Computed values

Formula; Symmetry; Functional; Result
KCrO2; P6_3/mmc; r2SCAN+U; computed minimum direct band gap 3.45 eV
Ag3SnP7; P21/m; r²SCAN; "crystal density 4.95 g/cm3; E_compound − E_competing phases -17 meV per atom; E_coh per atom 3.32 eV per atom"